First-principles data

- ferroelectric orthorhombic (Pca2_1) Hf0.5Zr0.5O2(001) sandwiched between IrAl(110) electrodes under short-circuit conditions, 8 cation planes thick, ordered alloy, CsCl-type IrAl strained to fit the film, abrupt single-domain model, polarization counted from cubic fluorite, polarized from bottom to top, with one O vacancy in the outermost layer at the top interface, one per 79 Å², neutral cell: PBEsol with a finer k-mesh on r2SCAN+rVV10 geometries (remark: not checked against measurements) ΔE_vac (ref. O2, 0 K, uncorrected) 3.66 eV